Calculations on the initial uptake of Ge2H6 with no inhibitor on bare Si(100), with buckled dimers (p(2×2)) versus amorphous Si2N2O with 1.7 NH2, 3.4 OH and 3.4 NH per nm² (precursor gas at 10 Pa) with transition-state theory on HSE06-D3(BJ)//r²SCAN+rVV10 (no better than guessing on published processes) (remark: r2SCAN+rVV10 missed its lab check on sticking probabilities; first steps on ideal surfaces, not a film's selectivity; one patch of a glass that a learned potential made; the slab has a lower form; this approach missed its lab check on selectivity; uptake on Si2N2O is rough) yield a log₁₀ of the uptake rate on bare Si relative to that on Si2N2O (T = 400 °C) of 13.5, a log₁₀ of the uptake rate on bare Si relative to that on Si2N2O (T = 500 °C) of 12.1 and a log₁₀ of the uptake rate on bare Si relative to that on Si2N2O (T = 600 °C) of 10.3.